At the r2SCAN level, interstitial Sn in theta-Al2O3 (C2/m) (in the lowest form on its migration path) (remark: a rival form or path lies close; not checked against measurements) shows an algebraically smallest eigenvalue of P<sub>ij</sub>, the elastic dipole tensor, in the 0 charge state (positive if the crystal expands) of 18.1 eV, an intermediate eigenvalue of the elastic dipole tensor in charge state 0 (positive for lattice expansion) of 33.5 eV and a largest eigenvalue of the defect force-dipole tensor at charge 0 (positive when the defect expands the lattice) of 56.8 eV.

According to ωB97M-V//ωB97X-D3(BJ), the bimolecular gas-phase exchange Ta(CH<sub>3</sub>)<sub>3</sub>Cl<sub>2</sub> + Ga(CH<sub>3</sub>)<sub>3</sub> → Ta(CH<sub>3</sub>)<sub>4</sub>Cl + Ga(CH<sub>3</sub>)<sub>2</sub>Cl has an Eckart transmission coefficient for the highest-energy transition state at 100 °C of 1, an Eckart transmission coefficient for the highest-energy transition state at 200 °C of 1, an Eckart transmission coefficient for the highest-energy transition state at 300 °C of 1 and an Eckart transmission coefficient for the highest-energy transition state at 400 °C of 1.

At the r2SCAN+rVV10 level, a loss peak (mostly the O-H stretch of weakly hydrogen-bonded OH bonded to three La; the lower in wavenumber of 2 such) in the infrared difference spectrum (after less before, reacting groups only, field normal to the surface, 20 cm-1 line width) of the step O-H* + O-HfCl3* → (O)2HfCl2* + HCl (earlier: HfCl4 binds at O-H and loses Cl as HCl) on hydroxylated hexagonal La<sub>2</sub>O<sub>3</sub>(0001) surface with 10.0 OH/nm² (1.2 nm² cell) (remark: such values missed their lab check in r2SCAN+rVV10; one of several forms of this termination; the product may have lower forms) shows a harmonic normal-mode frequency of 3678 cm^-1.

At the HSE06 level, an O vacancy with added 2 F near the interface of orthorhombic Hf0.5Zr0.5O2(100) on amorphous SiO2 (0.3 Å into the orthorhombic Hf0.5Zr0.5O2 from interface 1) (remark: one site in one model; the defect moves or rebonds away from this site; not checked against measurements) shows a binding energy (positive if bound) relative to 2 separate atoms of interstitial F 5.9 Å into the amorphous SiO2 (Fermi level at the VBM of orthorhombic Hf0.5Zr0.5O2) of 6.48 eV.

According to TASK, C in place of Si close to the boundary between the SiO<sub>2</sub> film and the 4H-SiC(11-20) substrate (2.1 Å into the amorphous SiO2 from interface 2, at a site bonded to 4 O) (remark: one site in one model; includes a wider rearrangement of the stack; involves a charge that breaks a bond of the interface's own; the same calculation in HSE06 missed its lab check) has an effective Hubbard correlation energy U of the defect at charge 0 of -0.90 eV.

At the r2SCAN level, AlN (P63mc) with Ge on 6.25% of the Al sites (3.0×10²¹ cm⁻³) (periodic array of neutral dopants, at the undoped r2SCAN lattice, no spin-orbit coupling) (remark: not checked against measurements; its carriers are neither clearly free nor bound) shows a doped-to-undoped conduction band velocity ratio at the filling level for one electron per dopant, corrected for supercell band folding of 1.01, a conduction-band unfolding weight at the nominal Fermi energy for one electron per impurity of 83 %, a germanium admixture in the conduction band at the level reached if each dopant gave one electron of 26 % and a wavefunction weight of the undoped conduction band on the replaced atom, at the nominal Fermi level for one electron per impurity atom of 5.7 %.

At the harmonic transition-state theory on rev-vdW-DF2 level, the reaction RuO(cymene)* → Ru(cymene)* + O* on Ru(10-11) (cymene: p-cymene) (remark: this method missed its lab check on barriers) shows a log₁₀(k_−1/s⁻¹), reverse step, per site with θ = 1 for each reacting adsorbate, T = 300 °C of 6.8.

According to r2SCAN, zinc-site copper adjacent to a lithium interstitial (Cu<sub>Zn</sub>–Li<sub>i</sub>) in zinc monoxide (charge 0, atom: Zn with 4 O at 1.93 to 2.06 Å and 1 Cu at 2.42 Å, 2.4 Å from the defect) has a ground-state Bader charge of Zn of 1.23 e and a Bader charge difference Δq of Zn (defective minus pristine crystal) of -0.04 e.

According to PBEsol, an NbOI2-type monolayer of NbOFCl (Cl and F on alternate bridges, with the metals paired across Cl) (relaxed from a polar start) (remark: the same calculation in r2SCAN+rVV10 missed its lab check; another form is lower than the polar one) has a δ<sub>M</sub> along the M–O chain axis of 0.103 Å.

According to ωB97X-D3(BJ), gaseous SiCl3(iPr-amd)⁺ (doublet, cation of: trichloro(N,N'-diisopropylacetamidinato)silane) has a zero point energy (ZPE) of 6.868 eV.

According to r2SCAN, mode I cleavage on (100) in vanadium(IV) carbide (Fm-3m) (cut between atomic planes 2.07 Å apart, with V and C outermost on both sides) (remark: not checked against measurements) has a relaxed work of separation W<sub>sep</sub> in the 1×1 surface cell (both surfaces combined) of 2.69 J/m², a rigid W<sub>sep</sub> (both faces together, unrelaxed) of 3.54 J/m², a σ<sub>max</sub> of the rigid traction–separation curve of 32.0 GPa, an opening δ at σ<sub>max</sub> of 0.36 Å and an ideal work of separation per severed bond (no relaxation) of 0.95 eV.

According to r2SCAN ΔSCF on r2SCAN+rVV10 geometries, a C atom (bonded to 3 H and C; one of 2 alike) of intact adsorbed iPrOH on hydroxyl-covered monoclinic HfO<sub>2</sub>(001) with a bridging OH density of 7.6 × 10¹⁴ cm⁻² (coverage 0.95 per nm²) (remark: not checked against measurements) has a C 1s chemical shift with respect to C bonded to 3 H and C in isopropyl alcohol vapor, averaged over 2 atoms of -0.15 eV, an initial-state part of the C 1s shift (relative to C bonded to 3 H and C in gaseous iPrOH, a mean over 2 such atoms) of 0.86 eV and a final-state (screening) part of the C 1s shift (relative to C bonded to 3 H and C in gaseous iPrOH, a mean over 2 such atoms) of -1.01 eV.

At the harmonic transition-state theory on RPBE//rev-vdW-DF2 level, Al(CH3)2(Cp)* ⟶ Al(CH<sub>3</sub>)<sub>2</sub>* + (Cp)* on Al/Rh-terminated RhAl (110) (remark: an adsorbate's ring lies on the surface, and has nearly left its metal; only an estimate, as no saddle converged) shows a log10(k<sub>1</sub>/s⁻¹), forward step, T = 200 °C of 12.6, a log10(k<sub>1</sub>/s⁻¹), forward step, T = 300 °C of 12.8 and a log10(k<sub>1</sub>/s⁻¹), forward step, T = 400 °C of 13.0.

At the r2SCAN level, an O atom (bonded to 2 In and 2 Zn; 3.15 Å from the defect) (the lower in coupling of 2 such) at an O vacancy holding one H (charge -1; as H on metal; the missing O was bonded to 2 In and 1 Zn; nearest metals Zn at 1.9 Å, In at 2.1 Å, In at 2.2 Å, Zn at 2.6 Å and Zn at 2.9 Å) in amorphous oxide of In and Zn in the atomic ratio 1:3 (remark: such values missed their lab check; a learned potential made the glass; it may ionize in a larger cell; metals trap two of the electrons, and in HSE06 such forms are almost never as stable as charge +1) shows an oxygen-17 quadrupolar coupling C_Q of 1.84 MHz and an EFG asymmetry parameter η of 0.57.

According to rev-vdW-DF2, CH3OH adsorbed on Rh(111) precovered with 1.9 (EtCp) per nm² (1.57 nm² cell) has a net atoms-in-molecules (AIM) charge of the adsorbate of -0.08 e, an adsorption-induced work function shift Δφ of 0.12 eV and a highest harmonic vibrational frequency of the adsorbate of 3217 cm^-1.

According to r2SCAN, an O atom (bonded to 3 Ga; 2.88 Å from the defect) at an O vacancy (charge +2; the missing O was bonded to 3 Ga; nearest metals Ga at 1.4 Å, Ga at 2.2 Å, Ga at 2.4 Å, Ga at 3.4 Å and Ga at 3.5 Å) in amorphous oxide of In and Ga in the atomic ratio 1:5 (remark: such values missed their lab check; a learned potential made the glass; the structure isn't a minimum in HSE06; includes a lasting rearrangement of the glass) has an oxygen-17 quadrupolar coupling C_Q of 4.26 MHz and an EFG asymmetry parameter η of 0.67.

According to LAK on r2SCAN geometries, Be-doped AlP (F-43m, 7.6×10²⁰ cm⁻³, 3.12% of Al sites substituted) (periodic array of neutral dopants, at the undoped r2SCAN lattice, no spin-orbit coupling) (remark: not checked against measurements) has a relative band velocity at E<sub>F</sub> (doped/undoped, with the dopant-array band-folding correction) of 0.99, a spectral weight of the unfolded band at the Fermi surface of 95 %, a beryllium admixture in the band at the Fermi energy of 1.4 % and a fraction of the band on the replaced host atom prior to doping, at the Fermi surface of 0.5 %.

At the r2SCAN level, an iron interstitial (Fe<sub>i</sub>) in hafnium zirconate (P2<sub>1</sub>) (an ordered alloy) (remark: a lower state may be missing) shows a number of singly occupied orbitals in the +5 charge state of 3, a number of singly occupied orbitals in the +4 charge state of 2, a number of singly occupied orbitals in the +3 charge state of 1, a number of singly occupied orbitals in the +1 charge state of 3, a number of singly occupied orbitals in the -1 charge state of 1 and a number of singly occupied orbitals in the -2 charge state of 0.0.

According to optB88-vdW//rev-vdW-DF2, CH<sub>3</sub>CCH<sub>2</sub> adsorbate on Al/Cu-terminated η2-CuAl(001) slab (axes b < c < a) (remark: the same calculation in rev-vdW-DF2 missed its lab check) has a formation energy relative to CH<sub>4</sub>(g) and H<sub>2</sub>(g) of 2.35 eV.

At the r2SCAN level, Cl migration by the interstitial mechanism in Ti2CN (I41/amd) (at rest Cl takes a site of C and pushes that atom out, at the highest saddle for diffusion in three dimensions, Cl next to 2 N and 4 Ti and 2 C, host N displaced off the lattice sites) shows a lower Cl vibrational frequency ħω normal to the jump path in a rigid host lattice of 57 meV and a higher vibrational energy ħω of Cl perpendicular to the migration path (host atoms fixed) of 63 meV.

At the r2SCAN on r2SCAN+rVV10 geometries level, the adsorbed product of the step O-Zr(NMe2)3* + O → O-Zr(NMe2)2(NMeCH2)* + OH (earlier: Zr(NMe2)4 binds at O-H and loses NMe2 as HNMe2) on (101) face of alpha-cristobalite SiO<sub>2</sub> carrying 4.9 hydroxyls per square nanometre as single silanols (coverage 0.61 per nm²) (remark: the product may have lower forms) shows a ΔE<sub>vac</sub> (adsorbate-covered minus adsorbate-free surface) of -0.37 eV.

At the ωB97M-V/C-PCM//B3LYP-D4 level, the Si–H cleavage reaction of SiH<sub>3</sub>-H with NH<sub>2</sub>O⁻ in water (3 further explicit waters, etchant at 1 mol/L, associative path) (remark: this method missed its lab check; the change with temperature is unreliable) shows a log₁₀(k<sub>TST</sub>/s⁻¹) per bond (80 °C, [etchant] = 1 M) of 2.5.

At the RPBE on rescaled PBEsol geometries level, the (113) surface of TiN (Fm-3m) (unreconstructed, vicinal to Ti-ended (111), second lowest-energy edge termination in PBEsol at midway chemical potentials, whose least coordinated atom is Ti with 3 neighbours, with 0.33 more N atoms per period than the crystal and its terraces would have) (remark: not checked against measurements) shows a surface energy per unit area (chemical potentials midway between the pure elements' limits) of 2.28 J/m².

According to LAK ΔSCF on r2SCAN geometries, a Zn atom (neighbours O at 1.93, 1.95, 2.08, 2.20 and 2.39 Å; nearest metal Zn at 2.95 Å; 2.58 Å from the defect) at interstitial H (charge +1; as a hydroxyl; nearest metals Zn at 2.6 Å, Ga at 2.8 Å, In at 2.8 Å, In at 2.8 Å and Ga at 2.9 Å) in amorphous 2:1:3 indium-gallium-zinc oxide (remark: not checked against measurements; a learned potential made the glass; includes a lasting rearrangement of the glass; without the cell's charged background, about 0.2 eV higher per unit of positive charge) has a Zn 2p binding energy relative to the average for zinc in the defect-free film of 0.02 eV.